* AlGeTe3 (P-31m): r2SCAN meta-GGA bulk modulus 21 GPa
* Tl2B12H12 (Fm-3), (100) surface: r2SCAN+rVV10 E_surf 0.21 J/m2